## Zn₃Se₂Te [Imm2, orthorhombic], +3% equibiaxial strain in (001)
Stillinger-Weber (force field) results
E_strain: 14.14 meV per atom
mean biaxial stress (tension positive): 2.936 GPa

## AgCuAl₂S₄ [I4̄2m, tetragonal]
PBEsol results
K0: 84 GPa

## Na2HgBr2Cl2 [Cmmm]
r2SCAN results
average distance between Cl and its 4 nearest neighbours: 2.802 Å

## MgBe₅S₂Te₄ [P3m1, trigonal], uniaxial strain ∥ [0001]: +1.5%
PBEsol+D3(BJ) results
volume per atom: 20.4 Å^3/atom